Simulation summary

| Formula | Symmetry | Theory | DOS(E$_{F}$) [states/eV per atom] |
|---|---|---|---|
| LiAg$_{3}$ | P6$_{3}$/mmc | MS2 | 0.312 |